Within r2SCAN meta-GGA, Al11Y3 (Immm, #71) is found to have a shear modulus of 41.5 GPa, a Young's modulus of 106 GPa, a Poisson ratio of 0.28, a density of 3.46 g/cm³, a hydrostatic bulk modulus of 81.4 GPa and a universal anisotropy index of 0.34.
Ba2F6Mg (I4/mmm, #139) was studied in r2SCAN meta-GGA, where its shear modulus equals 37.3 GPa, its Young's modulus equals 94.5 GPa, its Poisson ratio equals 0.27, its density equals 5.14 g/cm³, its hydrostatic bulk modulus equals 66.8 GPa and its universal anisotropy index equals 0.24.
Ba2Pd2Pt (Immm, #71) was studied in r2SCAN meta-GGA, where its shear modulus equals 20.9 GPa, its Young's modulus equals 56.6 GPa, its Poisson ratio equals 0.35, its density equals 8.98 g/cm³, its hydrostatic bulk modulus equals 63.3 GPa and its universal anisotropy index equals 1.4.
Within r2SCAN meta-GGA, Nb5Ta4Ti (P4/mmm, #123) is found to have a shear modulus of 42.1 GPa, a Young's modulus of 117 GPa, a Poisson ratio of 0.39, a density of 11.4 g/cm³, a hydrostatic bulk modulus of 173 GPa and a universal anisotropy index of 0.14.
CoCrO4 (Cmcm) was studied in r2SCAN+U, where its shear modulus equals 46.6 GPa, its Young's modulus equals 117 GPa, its Poisson ratio equals 0.25, its density equals 4.07 g/cm³, its hydrostatic bulk modulus equals 73.0 GPa and its universal anisotropy index equals 0.39. In experiments on CoCrO4 (phase not stated), the density is 4 g/cm³ (298 K).
CaGe2Pd2 (I4/mmm, #139) was studied in r2SCAN meta-GGA, where its shear modulus equals 31.0 GPa, its Young's modulus equals 84.1 GPa, its Poisson ratio equals 0.35, its density equals 7.05 g/cm³, its hydrostatic bulk modulus equals 95.5 GPa and its universal anisotropy index equals 0.57.
Within r2SCAN meta-GGA, ScCuSn (P63mc) is found to have a shear modulus of 62.0 GPa, a Young's modulus of 152 GPa, a Poisson ratio of 0.23, a density of 6.59 g/cm³, a hydrostatic bulk modulus of 91.3 GPa and a universal anisotropy index of 0.10.
Within r2SCAN meta-GGA, Al8Cu4Tm (I4/mmm, #139) is found to have a shear modulus of 73.2 GPa, a Young's modulus of 181 GPa, a Poisson ratio of 0.24, a density of 5.50 g/cm³, a hydrostatic bulk modulus of 115 GPa and a universal anisotropy index of 0.04.
Al3MgZr2 (R-3m, #166) was studied in r2SCAN meta-GGA, where its shear modulus equals 90.7 GPa, its Young's modulus equals 212 GPa, its Poisson ratio equals 0.17, its density equals 4.30 g/cm³, its hydrostatic bulk modulus equals 106 GPa and its universal anisotropy index equals 0.01.
As2Cu (P2_1/c, #14) was studied in r2SCAN meta-GGA, where its shear modulus equals 40.9 GPa, its Young's modulus equals 104 GPa, its Poisson ratio equals 0.27, its density equals 6.08 g/cm³, its hydrostatic bulk modulus equals 75.8 GPa and its universal anisotropy index equals 0.50. As measured, it has a density of 5.97 g/cm³ (paxite, calculated from X-ray cell).
Within r2SCAN meta-GGA, Cl2Cs2H6O6Te (P2_1/c, #14) is found to have a shear modulus of 9.0 GPa, a Young's modulus of 23.3 GPa, a Poisson ratio of 0.29, a density of 3.55 g/cm³, a hydrostatic bulk modulus of 18.9 GPa and a universal anisotropy index of 0.57.
CaIrIn2 (Pnma) was studied in r2SCAN meta-GGA, where its shear modulus equals 37.1 GPa, its Young's modulus equals 96.5 GPa, its Poisson ratio equals 0.30, its density equals 8.55 g/cm³, its hydrostatic bulk modulus equals 79.0 GPa and its universal anisotropy index equals 0.40.
Within r2SCAN meta-GGA, Ni2Si3Y (I4/mmm, #139) is found to have a shear modulus of 81.4 GPa, a Young's modulus of 205 GPa, a Poisson ratio of 0.26, a density of 5.36 g/cm³, a hydrostatic bulk modulus of 139 GPa and a universal anisotropy index of 0.37.
I-Cu2MoS4 (I-42m, #121) was studied in r2SCAN+rVV10, where its shear modulus equals 21.9 GPa, its Young's modulus equals 53.7 GPa, its Poisson ratio equals 0.23, its density equals 4.02 g/cm³, its hydrostatic bulk modulus equals 25.3 GPa and its universal anisotropy index equals 2.9.
Sc6GeP2S3 (C2/m) was studied in r2SCAN meta-GGA, where its shear modulus equals 67.3 GPa, its Young's modulus equals 164 GPa, its Poisson ratio equals 0.22, its density equals 3.71 g/cm³, its hydrostatic bulk modulus equals 96.9 GPa and its universal anisotropy index equals 0.31.
CrTaZr (Imma, #74) was studied in r2SCAN meta-GGA, where its shear modulus equals 43.5 GPa, its Young's modulus equals 117 GPa, its Poisson ratio equals 0.34, its density equals 9.77 g/cm³, its hydrostatic bulk modulus equals 121 GPa and its universal anisotropy index equals 0.34.